First-principles data

NaNdTi2O6 (Pmn21) by r²SCAN (remark: 4f moments left out) → net spin moment 0.00 μB/atom
orthorhombic NbMo5 (#65) by r²SCAN → net spin moment 0.00 μB/atom
tetragonal ZnPtS2 (#131) by r²SCAN → net spin moment 0.00 μB/atom
orthorhombic YZn3 (#62) by r²SCAN → net spin moment 0.00 μB/atom
tetragonal PbThO3 (#123) by r²SCAN → net spin moment 0.20 μB/atom
tetragonal BaPb3Ti4O12 (#107) by HSE → net spin moment 0.00 μB/atom
Zr2Be2SiB (Pmmn) by r²SCAN → net spin moment 0.00 μB/atom
monoclinic KAsH2 (#5) by r²SCAN → net spin moment 0.00 μB/atom
hexagonal Ti2Sn (#194) by r2SCAN+rVV10 (remark: the magnetic order is undecided) → net spin moment 0.01 μB/atom
monoclinic ZnIBr2Cl (#15) by r2SCAN+rVV10 → net spin moment 0.00 μB/atom
orthorhombic CrP2 (#58) by r2SCAN+rVV10 → net spin moment 0.00 μB/atom
LiInS2 (Pna21) by r²SCAN → net spin moment 0.00 μB/atom
tetragonal Cs3LaI4Br2 (#84) by r2SCAN+rVV10 → net spin moment 0.00 μB/atom
cubic LuTl (#221) by r²SCAN → net spin moment 0.00 μB/atom
rhombohedral TiVNiBe3 (#160) by GGA-PBE → net spin moment 0.41 μB/atom
tetragonal Hg3Se2Br2 (#115) by r2SCAN+rVV10 → net spin moment 0.00 μB/atom
cubic YRh2 (#227) by GGA-PBEsol → net spin moment 0.00 μB/atom
orthorhombic YAgSe2 (#19) by r²SCAN → net spin moment 0.00 μB/atom
tetragonal HfTaTc (#107) by r²SCAN → net spin moment 0.00 μB/atom
orthorhombic SrGaN (#63) by r²SCAN → net spin moment 0.00 μB/atom
monoclinic SeBr2Cl2 (#13) by r2SCAN+rVV10 → net spin moment 0.00 μB/atom
monoclinic Cd(NO3)Cl (#4) by r2SCAN+rVV10 → net spin moment 0.00 μB/atom
rhombohedral K2AgBiCl6 (#146) by r2SCAN+rVV10 → net spin moment 0.00 μB/atom
rhombohedral LiAgBr2 (#166) by r²SCAN → net spin moment 0.00 μB/atom